First-principles data

Crystal & Case & Functional & Remark & ΔE_overall per atom removed [eV] \\
\hline
ScF₃(100), fivefold site & reaction Sc* + 3 F* + CH3COOH(g) → Sc vacancy + ScF2(CH3COO)(g) + HF(g) at a top Sc atom (originally bonded to 5 F), 1.62 nm² supercell & RPBE//r²SCAN+rVV10 & r2SCAN+rVV10 missed its lab check on which materials etch; includes a rearrangement of the surface; the vacancy's form may be peculiar to r2SCAN+rVV10 & 4.35 \\
MnCl2(10-14) & reaction Mn* + 2 Cl* + Hacnac(g) → Mn vacancy + MnCl(acnac)(g) + HCl(g) (acnac = 4-iminopent-2-en-2-olate) at a top Mn atom (originally bonded to 5 Cl), 1.58 nm² cell & rev-vdW-DF2//r²SCAN+rVV10 & r2SCAN+rVV10 missed its lab check on which materials etch & 2.30 \\
fluorinated (1̄11)-oriented slab of monoclinic ZrO₂ with 18.0 × 10¹⁴ fluorine atoms per cm² & reaction Zr* + 4 F* + TMEDA(g) → Zr vacancy + ZrF4(TMEDA)(g) (TMEDA = tetramethylethylenediamine) at a top Zr atom (originally bonded to 6 F; already out on the surface, 6.4 Å from its lattice site), for a reconstructed variant of the surface, lateral cell area 1.33 nm² & rev-vdW-DF2//r²SCAN+rVV10 & not checked against measurements; the surface has many rebuilt forms, and lower ones may exist; the surface is metastable, as it has a lower form & 0.25 \\
α-AlF₃(011̄2) carrying one AlF₃ adspecies & reaction Al* + 3 F* + 2 CH3COOH(g) → AlF(CH3COO)2(g) + 2 HF(g) at the added Al atom (originally bonded to 5 F), 1.92 nm² supercell & ωB97M-V//r²SCAN+rVV10 & r2SCAN+rVV10 missed its lab check on which materials etch & 2.89 \\